In8ZrRu(BO3)10 [P1] / r²SCAN / mean atomic volume 10.4 Å^3/atom